Computed values

FeMoNb4 [No. 123] by r2SCAN -> orbital-resolved DOS at E_F for Nb 4d (eV⁻¹ per Nb atom) 0.62, orbital-resolved DOS at E_F for Mo 4d (eV⁻¹ per Mo atom) 0.41, orbital-resolved DOS at E_F for Fe 3d (eV⁻¹ per Fe atom) 0.42
Pt2PdMg3 [No. 65] by r2SCAN -> N(E_F) including spin-orbit coupling 0.21 per eV per atom